According to PET-MAD (on structures that it relaxed, not DFT), the LaRh2Si2 (001) surface [#139] has an energy barrier for dissociating gaseous N2 on the surface from a machine learning force field (MLFF), with structures optimised by the same model of 0.00 eV and an energy barrier for N2(ads) dissociation from a machine learning force field (MLFF), with structures optimised by the same model of 0.85 eV.
According to PET-MAD, on structures that it relaxed and DFT didn't, the (130) surface of V3PN [Cmcm] (remark: on (130), nearest to V) has an energy barrier for dissociating gaseous N2 on the surface from a machine learning force field (MLFF), with structures optimised by the same model of 0.72 eV, an energy barrier for N2(ads) dissociation from a machine learning force field (MLFF), with structures optimised by the same model of 1.28 eV, a MLIP transition-state energy for N2 dissociation on MLIP-relaxed structures of 0.72 eV and a MLIP energy of adjacent coadsorbed N2 fragments (MLIP-relaxed structures) of -0.18 eV.